optB88-vdW//r²SCAN+rVV10 gives the reaction N-H* + HfCp(NMe2)3 → N-Hf(C5H5)(NMe2)2* + HNMe2 (HfCp(NMe2)3 = (cyclopentadienyl)tris(dimethylamido)hafnium) on amorphous Si3N4 with 4.3 F and 4.3 NH per nm² (1.16 nm² cell) (remark: not checked against measurements; its edge-sharing tetrahedra may be unusually reactive; one patch of a glass that a learned potential made; other bonds change too; the slab has a lower form) a reaction energy (from the separated reactants to the adsorbed products) of -1.63 eV, a reaction energy (from the separated reactants to the separated products) of -0.72 eV and a desorption energy of the gaseous product of 0.91 eV.

r²SCAN+rVV10 predicts that the reaction Hf(NMe2)4 → Hf(NMe2)3* + NMe2* (Hf(NMe2)4 = tetrakis(dimethylamido)hafnium) at a full inhibitor layer of bis(dimethylamino)dimethylsilane (bound by SiMe2(NMe2)2 + H* → SiC4H12N* + C2H7N; 1.4 per nm²), less one molecule per cell, on Cu2O(100) with a bridging OH density of 5.6 nm⁻², as a model of the native oxide on Cu (A = 1.43 nm² per cell) (remark: not checked against measurements; in the adsorbed product the ligand only bridges to the surface) has a reaction energy (from the separated reactants to the adsorbed products) of -1.51 eV.

rev-vdW-DF2 predicts that the reaction HBr* → Br* + H* on W(110) (remark: not checked against measurements) has a reaction energy (each species adsorbed separately) of -2.50 eV.

optB88-vdW//rev-vdW-DF2 predicts that the reaction Ru(CH2CHCH2)* + O* → Ru(CH2CCH2)* + OH* on Ru(0001) (remark: this method puts whole depositions too far uphill) has a reaction energy (each species adsorbed separately) of 0.78 eV.

r²SCAN+rVV10//rev-vdW-DF2 gives the reaction SiHI3* → SiI3* + H* on Ru/Si-terminated CsCl-type RuSi(110) (remark: not checked against measurements) a reaction energy (each species adsorbed separately) of -1.51 eV.

optB88-vdW//rev-vdW-DF2 gives breakdown of CH3OH already adsorbed on cobalt (0001) into CH3* and OH* (remark: not checked against measurements) a reaction energy (each species adsorbed separately) of -0.88 eV.

r²SCAN+rVV10//rev-vdW-DF2 gives the reaction AlCl* → Al* + Cl* on the Al/Co-terminated CoAl(110) surface (remark: this method puts whole depositions too far uphill; the slab's lower magnetic state isn't used) a reaction energy (each species adsorbed separately) of 0.50 eV.

rev-vdW-DF2 gives the reaction Rh(cyclo[CH2CH2CHCHCH2CHCHCH])(acac)* → Rh(acac)* + cyclo[CH2CH2CHCHCH2CHCHCH]* on Rh(211) (acac: acetylacetonate) (remark: this method puts whole depositions too far uphill) a reaction energy (each species adsorbed separately) of -0.22 eV.

r²SCAN+rVV10//rev-vdW-DF2 gives the decomposition of SiClCH3* into CH3* + SiCl* on the Si-terminated (021) facet of TiSi2 in the C49 structure (cell axes a < c < b) (remark: not checked against measurements) a reaction energy (each species adsorbed separately) of -0.48 eV.

r²SCAN+rVV10//rev-vdW-DF2 gives the surface reaction Al(N(CH3)2)3F(ads) → Al(N(CH3)2)2F(ads) + N(CH3)2(ads) on aluminum-terminated Al3Ta(110) (remark: this method puts whole depositions too far uphill) a reaction energy (each species adsorbed separately) of -1.02 eV.

r²SCAN+rVV10 predicts that the reaction N-AlMe(OiPr)* + H → N-AlMe(OCMe2)* + H2 (hydrogen abstraction by a radical; following N-H* + AlMe2(OiPr) → N-AlMe(OiPr)* + CH4; the grafted Al is bonded to one N and one NH2 of the surface) on AlN(10-10), outermost Al atoms each bonded to one NH2, outermost N atoms each bonded to one H (A = 0.93 nm² per surface cell) (remark: not checked against measurements) has a reaction energy (from the separated reactants to the separated products) of -0.65 eV, a reaction energy (from the separated reactants to the adsorbed products, before desorption) of -0.72 eV and a desorption energy of the gaseous product of 0.07 eV.

optB88-vdW//rev-vdW-DF2 predicts that SiHCH3 dissociation into CH3 and SiH on the Si-terminated (011) surface of MnP-type RhSi (lattice axes b < a < c) (remark: not checked against measurements) has a reaction energy (each species adsorbed separately) of 0.04 eV.

optB88-vdW//rev-vdW-DF2 predicts that CH3CCH* dissociation into CH3C* and CH* on the Al/Ni-terminated NiAl(110) surface (remark: not checked against measurements) has a reaction energy (each species adsorbed separately) of 0.69 eV.

ωB97M-V//r²SCAN+rVV10 predicts that the reaction [CHO2]* + Ru(EtCp)2 → EtCp* + [CHO2]Ru(EtCp) (Ru(EtCp)2 = bis(ethylcyclopentadienyl)ruthenium) at a full inhibitor layer of HCOOH (bound by HCOOH + OH* → CHO2* + H2O; 4.1 per nm²) on OH-terminated amorphous SiO2 (4.1 OH nm⁻²) (A = 1.45 nm² per cell) (remark: not checked against measurements; one patch of a glass that a learned potential made; the slab has a lower form) has a reaction energy (from the separated reactants to the adsorbed products) of 1.60 eV and a reaction energy (from the separated reactants to the separated products) of 2.62 eV.

ωB97M-V//r²SCAN+rVV10 gives the reaction Hf(NMe2)4 → HfC8H24N4(H)* (in which the surface's O-H bond parts, with what it took from the surface in brackets; Hf(NMe2)4 = tetrakis(dimethylamido)hafnium) at a full inhibitor layer of benzenethiol (bound by PhSH + OH* → C6H5S* + H2O; 4.2 per nm²) on amorphous HfO2 with 6.7 OH per nm² (1.19 nm² cell) (remark: not checked against measurements; a product has no bond to the surface, and might desorb; one patch of a glass that a learned potential made; other bonds change too) a reaction energy (from the separated reactants to the adsorbed products) of -0.26 eV.

optB88-vdW//rev-vdW-DF2 gives the splitting of surface-bound Rh(CH3CH(CH2)CH3)(CO)2 into Rh(CO)2 and CH3CH(CH2)CH3 adsorbates on the aluminum/rhodium-terminated (110) face of RhAl (remark: this method puts whole depositions too far uphill) a reaction energy (each species adsorbed separately) of -0.19 eV.

RPBE//rev-vdW-DF2 predicts that SiCl3N(CH3)2* dissociation into N(CH3)2* and SiCl3* on the Ni/Si-terminated NiSi(111) surface (remark: not checked against measurements) has a reaction energy (each species adsorbed separately) of -1.31 eV.

r²SCAN+rVV10//rev-vdW-DF2 predicts that the surface reaction IrO(ads) → Ir(ads) + O(ads) on Ir(111) (remark: this method puts whole depositions too far uphill) has a reaction energy (each species adsorbed separately) of 1.01 eV.

r²SCAN+rVV10 gives the reaction Si-Si + H2 → Si-H + H-Si of one molecule with one Si-Si bond in hydrogenated amorphous silicon, with 10% H (modelled as H12Si108) (at one 2.33 Å bond picked as typical, with the attacked Si bonded to 4 Si, and the leaving Si to 4 Si at angles of 89°, 111° and 134° to the bond) (remark: this method missed its lab check on reaction energies; a learned potential made the glass; some cells of the glass have a lower form) a reaction energy (from the free gas and the empty glass, negative if favourable) of 0.95 eV.

r²SCAN+rVV10//rev-vdW-DF2 gives the surface reaction SiFI3* → SiI3* + F* on the Ni-terminated δ-Ni2Si(100) surface (axes b < a < c) (remark: not checked against measurements) a reaction energy (each species adsorbed separately) of -0.72 eV.

HSE06-D3(BJ)//r²SCAN+rVV10 gives the reaction H* + H* → H2(g) (recombinative desorption) at the two atoms of the upper terrace's last dimer (Ge-H and Ge-H) on Si(001)-(2×1):H with rebonded SB steps (A = 4.73 nm² per surface cell) (remark: not checked against measurements) a reaction energy (to the separated products) of 1.48 eV, a reaction energy (to the adsorbed products, before desorption) of 1.40 eV and a desorption energy of the gaseous product of 0.08 eV.

RPBE//rev-vdW-DF2 gives CHCHCHCHCHO(ads) → CHCCHCHCHO(ads) + H(ads) on the Mo(110) surface (remark: not checked against measurements) a reaction energy (each species adsorbed separately) of -0.68 eV.

r²SCAN+rVV10 gives the reaction Mo(NtBu)2(NMe2)2 → C12H29MoN4* + H* (by C-H scission; Mo(NtBu)2(NMe2)2 = bis(tert-butylimido)bis(dimethylamido)molybdenum) on bare Cu(111) (1.48 nm² cell) (remark: not checked against measurements) a reaction energy (from the separated reactants to the adsorbed products, with the surface annealed) of -1.39 eV.

RPBE//rev-vdW-DF2 predicts that the reaction AlCpCl2* → AlCpCl* + Cl* on Al-terminated RuAl(100) (remark: this method puts whole depositions too far uphill) has a reaction energy (each species adsorbed separately) of 0.24 eV.

r²SCAN+rVV10//rev-vdW-DF2 gives F atom transfer from adsorbed SiFI2 to the Si-terminated TaSi2(10-12) surface, leaving SiI2* (remark: not checked against measurements) a reaction energy (each species adsorbed separately) of 0.27 eV.

RPBE//rev-vdW-DF2 gives the reaction HCl* + O* → OH* + Cl* on Si-terminated CoSi2(111) (remark: not checked against measurements) a reaction energy (each species adsorbed separately) of -1.12 eV.

rev-vdW-DF2 on r²SCAN+rVV10 geometries predicts that the reaction B-O + HCl → B-Cl + H-O of one molecule with one B-O bond in borophosphosilicate glass with three B and two P to 14 Si (modelled as Si28B6P4O75) (at one 1.37 Å bond picked for a low transition state, with the attacked B bonded to 3 O, and the leaving O to 1 B and 1 Si at an angle of 118° to the bond) (remark: the same calculation in r2SCAN+rVV10 missed its lab check on reaction energies; the glass is a bond-switching model; the attacked bond doesn't fully break) has a reaction energy (from the free gas and the empty glass, negative if favourable) of 0.45 eV.

rev-vdW-DF2 predicts that the breakdown of surface-bound Al(CH3CH(CH3)O)(CH3) into Al(CH3) and CH3CH(CH3)O adsorbates on the aluminum-terminated (110) face of γ-phase TiAl (remark: this method puts whole depositions too far uphill) has a reaction energy (each species adsorbed separately) of 0.19 eV.

rev-vdW-DF2 on r²SCAN+rVV10 geometries gives the reaction Si-N + H2 → Si-H + H-N of one molecule with one Si-N bond in amorphous SiBCN containing 8 atomic percent hydrogen (modeled as Si28B24N54C8H10) (site: one bond selected for low TS energy, length: 1.97 Å, attacked Si neighbours: 4 N, leaving N neighbours: 1 B + 3 Si, angles to the bond at N: 82°, 106°, 126°) (remark: the same calculation in r2SCAN+rVV10 missed its lab check on reaction energies; the glass is a bond-switching model; this glass's gap and easiest reactions may be those of defects) a reaction energy (from the free gas and the empty glass, negative if favourable) of 0.21 eV.

optB88-vdW//rev-vdW-DF2 gives the conversion of Ti(CH3C(CH2)CH3)(CH3)Cl2* to Ti(CH3)Cl2* plus CH3C(CH2)CH3* on the Al3Ti(110) slab terminated by aluminum (remark: this method puts whole depositions too far uphill) a reaction energy (each species adsorbed separately) of 0.15 eV.

rev-vdW-DF2 predicts that breakdown of Al(CH3)2 already adsorbed on nickel (111) into Al(CH3)* and CH3* (remark: this method puts whole depositions too far uphill) has a reaction energy (each species adsorbed separately) of -0.48 eV.

PBE0-D3(BJ) on r²SCAN+rVV10 geometries predicts that the reaction Si-O + H2O → Si-OH + H-O of one molecule with one Si-O bond in La2Si2O7 in the amorphous state (attack at Si 4-fold coordinated by O, leaving O linked to 1 Si and 2 La at 100° and 145° to the reacting bond, one 1.62 Å bond chosen for low product energy) (remark: the same calculation in r2SCAN+rVV10 missed its lab check on reaction energies; a learned potential made the glass; other bonds change too; the search is unsure in glasses with a metal) has a reaction energy (from the free gas and the empty glass, negative if favourable) of -1.24 eV.